Calculated properties

At the a dielectric-dependent hybrid+SOC level, the interface of β-Al0.25In0.25Ga1.5O3 with β-Al0.75In0.5Ga0.75O3, pseudomorphic on β-Ga2O3(001) (remark: this method failed a lab check: barrier for holes) shows a valence band offset Ev(β-Al0.25In0.25Ga1.5O3) − Ev(β-Al0.75In0.5Ga0.75O3) of -0.107 eV.
According to a dielectric-dependent hybrid+SOC, the interface of β-(Al0.125Ga0.875)2O3 with β-AlIn0.5Ga0.5O3, pseudomorphic on β-(Al0.125Ga0.875)2O3(001) (remark: this method failed a lab check: barrier for holes) has a valence band offset Ev(β-(Al0.125Ga0.875)2O3) − Ev(β-AlIn0.5Ga0.5O3) of -0.0951 eV.
At the a dielectric-dependent hybrid+SOC level, the interface of BiAlO3 with NaSbO3, pseudomorphic on LaAlO3(001) shows a valence band offset Ev(BiAlO3) − Ev(NaSbO3) of 1.86 eV, a calculated band gap of BiAlO3 of 2.92 eV and a calculated band gap of NaSbO3 of 4.08 eV.
At the HSE06+SOC level, the interface of GaN with AlN, pseudomorphic on Al0.625Ga0.375N(10−10) (remark: this method failed a lab check: barrier for holes) shows a valence band offset Ev(GaN) − Ev(AlN) of 0.916 eV. Experiment gives the interface of AlN with GaN (hexagonal) a valence band offset of 0.6 eV (GaN's edge is the higher, film, GaN grown on AlN, photoemission).